First-principles data

r2SCAN+rVV10 predicts that monoclinic (P21/c) ZrO2 with Si on 6.25% of the cation sites, with the dopants filling adjacent cation planes in turn, normal to the polar phase's c axis (stress-free, Zr30Si2O64 cell) (remark: not checked against measurements; the monoclinic phase is strongly distorted) has a ΔE vs. Pca2_1 of -39.7 meV per formula unit.